Simulation summary

Mn2CoZn (P42/mnm) by r2SCAN => net magnetization 0.0 μ_B/atom
Al₃CoO₄F₄ (Pmm2) by r2SCAN+U+rVV10 => net magnetization 0.0 μ_B/atom
Rh₂SiSe₅ (C2/m) by r2SCAN+rVV10 => net magnetization 0.0 μ_B/atom
Tl₄O₄C (P2₁/m) by r2SCAN => net magnetization 0.0 μ_B/atom